DFT results

r²SCAN run on ordered Mg₀.₅Cd₀.₅SiAs₂ (space group I4̄, #82), (110) face, top layer As, then CdSi, from the bulk band edges finished: IP = 5.40 eV
r²SCAN run on Ba2MgUO6 (space group Fm-3m), (111) surface, ending in half a plane of Mg over BaO3, from the bulk band edges finished: IP = 4.56 eV
r²SCAN run on orthorhombic copper zinc silicon sulfide, (230) face, top layer half a layer of Cu₂ZnSiS₄, then Cu₂ZnSiS₄, from the bulk band edges finished: IP = 5.17 eV
r²SCAN run on TaNbO4 (space group C2/m), (001) surface, ending in O over Ta, from the bulk band edges finished: IP = 5.41 eV
r²SCAN run on ordered Ga₀.₇₅Al₀.₂₅N (space group P4̄3m, #215), (110) face, top layer Ga₂N₂, then GaAlN₂, from the bulk band edges finished: IP = 6.28 eV
r²SCAN run on Ba₂Ag(PO₄)₂ (space group C2/m, #12), (001) face, top layer O, then O and Ba, from the bulk band edges finished: IP = 5.49 eV
r²SCAN run on BaRh₂(P₂O₇)₂ (space group P1̄, #2), (001) face, top layer O, then O, from the bulk band edges finished: IP = 8.16 eV
r²SCAN run on CaMg₃SiN₄ (space group I4₁/a, #88), (001) face, top layer Ca, then N, from the bulk band edges finished: IP = 3.37 eV
r²SCAN+U run on potassium sodium nickel fluoride (K₂NaNiF₆) (space group I4/mmm, #139), (110) face, top layer F, then 2 K, from the bulk band edges finished: IP = 6.29 eV
r²SCAN+rVV10 run on cadmium sulphide (space group R3m, #160), (011̄2) face, top layer half a layer of Cd, then S, from the bulk band edges finished: IP = 6.53 eV; vs experiment: CdS (P63mc): ionisation energy 7.21 eV
HSE06 run on Zn2MoO4(TeO3) (space group P21), (101) surface, ending in O over OTe, MoO, 2 O, ZnO2 and Zn, from the bulk band edges finished: IP = 8.43 eV
r²SCAN run on Tb₃WO₆(BO₃) (space group P6₃, #173), (101̄0) face, top layer O, then O and O, from the bulk band edges (remark: 4f levels left out) finished: IP = 7.99 eV
r²SCAN run on calcium gallium oxide (Ca₂Ga₂O₅) (space group Ima2, #46), (110) face, top layer half a layer of Ga, then CaO, from the bulk band edges finished: IP = 5.64 eV
r²SCAN run on gadolinium titanium oxide (Gd₂Ti₄O₁₁) (space group C2/c, #15), (001) face, top layer 2 O, then GdTiO, from the bulk band edges finished: IP = 6.81 eV
r²SCAN run on cubic ruthenium diselenide, (110) face, top layer Se, then Ru₂Se₂, from the bulk band edges finished: IP = 5.40 eV
HSE06 run on calcium platinum rhodium oxide (Ca₂PtRhO₆) (space group C2/m, #12), (001) face, top layer CaO, then O, from the bulk band edges finished: IP = 4.77 eV
HSE06 run on barium iridium silicide (BaIr₂Si₉) (space group C2/c, #15), (111) face, top layer BaSi, then 4 Si, from the bulk band edges finished: IP = 3.76 eV
HSE06 run on Ag2SbBS4 (space group Pmn21), (010) surface, ending in 2 Ag over 2 S, from the bulk band edges finished: IP = 5.94 eV
r²SCAN run on BiScO3 (space group R3c), (10-10) surface, ending in O over O and BiSc, from the bulk band edges finished: IP = 6.00 eV
HSE06 run on Zn₃P₂S₈ (space group P4̄n2, #118), (111) face, top layer 4 S, then 3 Zn, from the bulk band edges finished: IP = 6.71 eV
HSE06 run on Sr₃Se₂S (space group Immm, #71), (001) face, top layer Se, then Sr, from the bulk band edges finished: IP = 5.37 eV
HSE06 run on silver mercury aluminum selenide (AgHg₂AlSe₄) (space group I4̄2m, #121), (001) face, top layer half a layer of Hg, then 2 Se, from the bulk band edges finished: IP = 5.84 eV
HSE06 run on dysprosium aluminum chloride (DyAl₃Cl₁₂) (space group P3₁12, #151), (101̄2) face, top layer Cl, then 2 Cl, from the bulk band edges (remark: 4f levels left out) finished: IP = 9.03 eV
r²SCAN run on lithium sodium carbonate (space group P1, #1), (001) face, top layer Na, then O, from the bulk band edges finished: IP = 4.94 eV
HSE06 run on NiSi64 (space group P-43m), (111) surface, ending in 16 Si over 16 Si and Ni, from the bulk band edges finished: IP = 5.15 eV
r²SCAN run on silver scandium selenide (AgScSe₂) (space group P3̄m1, #164), (101̄2) face, top layer Se, then AgSc, from the bulk band edges finished: IP = 5.46 eV
r²SCAN+rVV10 run on potassium auride oxide (space group Pm3̄m, #221), (100) face, top layer KAu, then K₂O, from the bulk band edges finished: IP = 2.87 eV
r²SCAN run on LaSc(PO₄)₂ (space group P3̄m1, #164), (0001) face, top layer half a layer of LaO₂, then P, from the bulk band edges finished: IP = 5.35 eV
r²SCAN run on Ti₂O(PO₄)₂ (space group P1̄, #2), (010) face, top layer half a layer of O, then P, from the bulk band edges finished: IP = 9.75 eV
r²SCAN run on barium scandium oxide (Ba₃Sc₄O₉) (space group R3̄, #148), (0001) face, top layer Sc, then 3 O, from the bulk band edges finished: IP = 2.37 eV
HSE06 run on 2H-copper scandium oxide, (101̄0) face, top layer CuO₂, then 2 Sc, from the bulk band edges finished: IP = 5.74 eV
HSE06 run on lanthanum magnesium oxide (La₂MgO₄) (space group Cmce, #64), (010) face, top layer O, then La, from the bulk band edges finished: IP = 5.15 eV